## CMgY$_3$ [Pm$\bar{3}$m, cubic]
HSE06 results
electronic DOS in a window of about ±0.4 eV centered on the Fermi energy: 0.699 states/eV per atom

## HfIrTi [Imma, orthorhombic]
r2SCAN results
E$_{form}$: -0.86 eV per atom